Simulation summary

With LDA, we obtain for Hf2Zr2TiSe10 [P3m1] a theoretical electronic gap between occupied and empty levels of 0.000 eV.

With r2SCAN, we obtain for Ga_Zn (site 2 of 2) in MgBe2Zn2S5 [R3m] (1 in 6) a unit-cell edge length a of 3.697 Å, a unit-cell parameter c of 46.50 Å, an average bond length at the dopant site (4 nearest neighbors) of 2.437 Å and a relative change in volume per atom of 1.423 %.

Calculations on RuPSe [P2_1/c] with HSE06 (remark: doubtful: it includes the strain energy of another functional's geometry) yield an enthalpy of formation of -0.64 eV/atom.

With HSE12, we obtain for a nanosheet of AuHS [Aem2] (1 layer) a theoretical bandgap of 3.15 eV.

Calculations on ScTaO4 [P2/m] with HSE06+D3(BJ) yield a theoretical minimum direct energy gap of 5.056 eV and a median energy of optical excitations of 9.690 eV.

With r2SCAN, we obtain for Cr_Mn in Nb6MnAl [Pm-3] (1 in 4) a substitutional energy of 0.23 eV.

With SevenNet-0 (machine-learned potential), we obtain for B_N in MnN [I4/mmm] (1 in 16) (remark: doubtful) a substitutional energy of 0.88 eV.

Calculations on Zr2O [Pnnm] with OFR2 yield a density of states within about 0.2 eV of the Fermi energy of 0.450 states/eV per atom.

With PBEsol, we obtain for TiCoNiZn [F-43m] a density of states within about 0.4 eV of the Fermi energy of 0.760 states/eV per atom.

With PBEsol, we obtain for neutral V_O in BaLaNO [Pmc2_1] (32-atom cell, from the pure elements) a formation energy E_f of 5.75 eV.

Calculations on the (110) face of V5Pd7 [C2/m] (10.3 Å film) with PBEsol yield a work function Φ of 4.70 eV.

Calculations on ZnHfN2 [R-3m] with PET-OMAD-S (machine-learned potential) (remark: without LO-TO splitting) yield a top zone-centre optical mode of 817 cm^-1.